First-principles data

O vacancy with 2 F atoms added near the interface between orthorhombic HfO$_{2}$(100) and amorphous SiO$_{2}$, at a depth of 0.3 Å in orthorhombic HfO$_{2}$, measured from interface 1
functional: HSE06
remark: one site in one model; shallow levels aren't counted
lowest-energy charge state with the Fermi level at the valence-band maximum of orthorhombic HfO$_{2}$: 2 e
lowest-formation-energy charge state at the CBM of orthorhombic HfO$_{2}$: 0.00 e